Crystal  Symmetry  Method  Formation energy [eV per atom]
Ga$_2$AlPAs$_2$  P3m1  DFT-PBEsol  -0.39